r2SCAN meta-GGA run on PtSSe, two-dimensional structure, +1.5% in-plane biaxial strain finished: energy relative to the unstrained structure = 5.759 meV per atom, average in-plane stress (tensile positive) = 1.624 N/m